DFT results

Crystal & Case & Theory & Remark & tr(ε$_{∞}$)/3 \\
\hline
ZrO$_{2}$ with the monoclinic P21/c structure, Ni acceptors on 3.12% of the cation sublattice, O-site vacancies (1.56%) providing charge compensation & stress-free, one quasi-random Zr31NiO63 cell & LDA & not checked against measurements & 5.31 \\
aluminum and silicon co-doped monoclinic HfO$_{2}$ (P21/c) on 12.5% and 6.25% of cation sites respectively, with 3.12% of O sites vacant for charge compensation & stress-free, one quasi-random Hf26Al4Si2O62 cell & r²SCAN+rVV10 & not checked against measurements & 4.27 \\
Te-substituted Hf$_{0.5}$Zr$_{0.5}$O$_{2}$ (monoclinic, P21/c) with a Te cation fraction of 3.12% & stress-free, one quasi-random Zr16Hf15TeO64 cell & r²SCAN+rVV10 & not checked against measurements & 4.80 \\
Sr-doped tetragonal (P42/nmc) ZrO$_{2}$ with Sr on 6.25% of cation sites and compensating vacancies on 3.12% of O sites & clamped to the polar phase's (001) plane at -2% biaxial strain, in its own lowest orientation, one quasi-random Zr30Sr2O62 cell & LDA & not checked against measurements & 5.45 \\
tetragonal polymorph of ZrO$_{2}$ (P42/nmc) with 12.5% of its cations replaced by Ge so that one cation plane normal to the polar phase's a axis is filled before the adjacent one is started & stress-free, Zr28Ge4O64 cell & r²SCAN+rVV10 & not checked against measurements; the tetragonal cell is distorted, and is tetragonal only on average & 4.99 \\
tetragonal (P42/nmc) Hf$_{0.5}$Zr$_{0.5}$O$_{2}$ co-doped with Al on 12.5% and Ge on 6.25% of the cation sites, with compensating vacancies on 3.12% of the O sites & stress-free, one quasi-random Hf13Zr13Al4Ge2O62 cell & GGA-PBEsol & not checked against measurements; the tetragonal cell is distorted, and is tetragonal only on average & 5.01 \\
tetragonal (P42/nmc) HfO2 with Co on 9.38% of the cation sites and compensating vacancies on 4.69% of the O sites & stress-free, one quasi-random Hf29Co3O61 cell & GGA-PBEsol & not checked against measurements; the tetragonal cell is distorted, and is tetragonal only on average; the gap is narrow, which makes responses unsure & 5.25 \\
tetragonal (P42/nmc) ZrO2 with C on 3.12% of the cation sites & stress-free, one quasi-random Zr31CO64 cell & r²SCAN & not checked against measurements; the tetragonal cell is distorted, and is tetragonal only on average; the cell is held, and may deform if free & 5.00 \\
monoclinic (P21/c) HfO2 with Y on 6.25% of the cation sites and compensating vacancies on 1.56% of the O sites, with the dopants filling adjacent cation planes in turn, normal to the polar phase's c axis & stress-free, Hf30Y2O63 cell & LDA & not checked against measurements & 4.90 \\
Hf$_{0.5}$Zr$_{0.5}$O$_{2}$ with the monoclinic P21/c structure, Yb acceptors on 6.25% of the cation sublattice, O-site vacancies (1.56%) providing charge compensation & stress-free, one quasi-random Hf15Zr15Yb2O63 cell & GGA-PBEsol & not checked against measurements & 5.05 \\
P21/c monoclinic phase of Hf$_{0.5}$Zr$_{0.5}$O$_{2}$ with Al dopants on 12.5% of cation sites and Nb co-dopants on 12.5% & stress-free, one quasi-random Hf12Zr12Al4Nb4O64 cell & HSE & not checked against measurements & 4.43 \\
cation–anion co-doped tetragonal ZrO$_{2}$ (P42/nmc) with La on 6.25% of cation sites and F on 3.12% of anion sites & stress-free, one quasi-random Zr30La2O62F2 cell & r²SCAN & not checked against measurements & 4.96 \\